DFT results

We ran r²SCAN+D3(BJ)-ATM on monoclinic Cd₄MgSe₂Te₃ [Cm] and found that its computed widest band gap in the vicinity of the Fermi level is 1.289 eV and its computed HOMO-LUMO gap is 1.289 eV.